Calculated properties

* AgPtPS2 (P21/c): DFT-r2SCAN (remark: no self-trapped carrier was found) self-trapping energy of the hole polaron 0.00 eV
* SrCuSn2 (Cmcm): r2SCAN+rVV10 modulus of rigidity 31 GPa, Young modulus 79 GPa
* TiAs(10-11) slab (P63/mmc): r2SCAN+rVV10 surface energy 1.55 J/m^2
* CaHfTeO6 (P312): DFT-r2SCAN atomic volume 13.6 Å^3/atom